Computed values

Calculations on AlTeBr3Cl4 (R3m, no. 160) with r2SCAN+D4 yield a density of 2.83 g/cm³.
Calculations on CsCa(N3)Cl2 (Pnma) with DFT-r2SCAN yield a density of 2.62 g/cm³, an energy above competing phases of 72 meV/atom and a cohesive energy of 4.16 eV/atom.
Calculations on TiH4As2O9 (Iba2, no. 45) with DFT-r2SCAN yield a density of 3.36 g/cm³ and a cohesive energy of 4.38 eV/atom. In the lab, TiH4As2O9 (α, P21/c) shows a density of 3.34 g/cm³.
Calculations on RuBe2 (P-62m, no. 189) with DFT-r2SCAN yield a density of 6.94 g/cm³, a cohesive energy of 5.06 eV/atom and a states at Fermi level of 0.099 per eV per atom.
Calculations on K2Na3TlO4 (Pnnm) with DFT-r2SCAN yield a density of 4.08 g/cm³, an energy above competing phases of -7 meV/atom and a cohesive energy of 3.16 eV/atom.
Calculations on CuHgSeI (Pna2_1, no. 33) with r2SCAN+rVV10 yield a density of 7.07 g/cm³, an energy above competing phases of 14 meV/atom and a cohesive energy of 2.50 eV/atom.
Calculations on CrVO4 (Cmmm, no. 65) with DFT-r2SCAN yield a density of 4.82 g/cm³, an energy above competing phases of 69 meV/atom, a cohesive energy of 5.68 eV/atom and a states at Fermi level of 0.33 per eV per atom.
With DFT-r2SCAN, we obtain for TaMoS4 (P-6m2, no. 187) a density of 5.68 g/cm³, an energy above competing phases of 20 meV/atom, a cohesive energy of 5.30 eV/atom and a states at Fermi level of 0.32 per eV per atom.